{"compound": "gas-phase reaction Si(CH2SiMe3)(NMe2)3 → Si(NMe2)3 + CH2SiMe3", "method": "a collision-limit estimate on ωB97M-V//PBE0-D3(BJ)", "remark": "not checked against measurements", "log₁₀ of the upper-bound high-pressure-limit rate coefficient in s⁻¹ at 200 °C": -22.0, "log₁₀ of the upper-bound high-pressure-limit rate coefficient in s⁻¹ at 300 °C": -14.3, "log₁₀ of the upper-bound high-pressure-limit rate coefficient in s⁻¹ at 400 °C": -8.9}
{"compound": "gas-phase reaction InCl2(NH2) → InCl(NH2) + Cl", "method": "a collision-limit estimate on CCSD(T)//PBE0-D3(BJ)", "remark": "not checked against measurements", "log₁₀ of the upper-bound high-pressure-limit rate coefficient in s⁻¹ at 200 °C": -23.8, "log₁₀ of the upper-bound high-pressure-limit rate coefficient in s⁻¹ at 300 °C": -16.7, "log₁₀ of the upper-bound high-pressure-limit rate coefficient in s⁻¹ at 400 °C": -11.7}
{"compound": "the gas-phase reaction SnH3F → SnH2F + H", "method": "a collision-limit estimate on CCSD(T)//PBE0-D3(BJ)", "remark": "not checked against measurements", "log₁₀ of the upper-bound high-pressure-limit rate coefficient in s⁻¹ at 200 °C": -18.0, "log₁₀ of the upper-bound high-pressure-limit rate coefficient in s⁻¹ at 300 °C": -11.8, "log₁₀ of the upper-bound high-pressure-limit rate coefficient in s⁻¹ at 400 °C": -7.5}
{"compound": "gas-phase reaction V(tBu)4 → V(tBu)3 + tBu", "method": "a collision-limit estimate on PBE0-D3(BJ)", "remark": "not checked against measurements", "log₁₀ of the upper-bound high-pressure-limit rate coefficient in s⁻¹ at 200 °C": 7.8, "log₁₀ of the upper-bound high-pressure-limit rate coefficient in s⁻¹ at 300 °C": 10.1, "log₁₀ of the upper-bound high-pressure-limit rate coefficient in s⁻¹ at 400 °C": 11.7}
{"compound": "gas-phase reaction AgCl(OH2) → AgCl + H2O", "method": "a collision-limit estimate on ωB97M(2)//PBE0-D3(BJ)", "remark": "not checked against measurements", "log₁₀ of the upper-bound high-pressure-limit rate coefficient in s⁻¹ at 200 °C": 7.9, "log₁₀ of the upper-bound high-pressure-limit rate coefficient in s⁻¹ at 300 °C": 9.4, "log₁₀ of the upper-bound high-pressure-limit rate coefficient in s⁻¹ at 400 °C": 10.4}
{"compound": "gas-phase reaction AuMe3(PMe3) → AuMe3 + PMe3", "method": "a collision-limit estimate on ωB97M-V//PBE0-D3(BJ)", "remark": "not checked against measurements", "log₁₀ of the upper-bound high-pressure-limit rate coefficient in s⁻¹ at 200 °C": -0.3, "log₁₀ of the upper-bound high-pressure-limit rate coefficient in s⁻¹ at 300 °C": 3.0, "log₁₀ of the upper-bound high-pressure-limit rate coefficient in s⁻¹ at 400 °C": 5.3}
{"compound": "the gas-phase reaction Al(NHMe)3 → Al(NHMe)2 + NHMe", "method": "a collision-limit estimate on PBE0-D3(BJ)", "remark": "not checked against measurements", "log₁₀ of the upper-bound high-pressure-limit rate coefficient in s⁻¹ at 200 °C": -23.4, "log₁₀ of the upper-bound high-pressure-limit rate coefficient in s⁻¹ at 300 °C": -15.9, "log₁₀ of the upper-bound high-pressure-limit rate coefficient in s⁻¹ at 400 °C": -10.7}
{"compound": "the gas-phase reaction GaCl2(acac) → GaCl(acac) + Cl", "system": "acac: acetylacetonato", "method": "a collision-limit estimate on CCSD(T)//PBE0-D3(BJ)", "remark": "not checked against measurements", "log₁₀ of the upper-bound high-pressure-limit rate coefficient in s⁻¹ at 200 °C": -31.1, "log₁₀ of the upper-bound high-pressure-limit rate coefficient in s⁻¹ at 300 °C": -22.6, "log₁₀ of the upper-bound high-pressure-limit rate coefficient in s⁻¹ at 400 °C": -16.7}